{"formula": "TiTaSi2", "sg": "R-3m, No. 166", "case": "neutral Si vacancy (V_Si), pure-element reservoirs, 28-atom supercell", "xc": "MACE-MPA-0 (machine-learned potential)", "formation enthalpy [eV]": 1.65}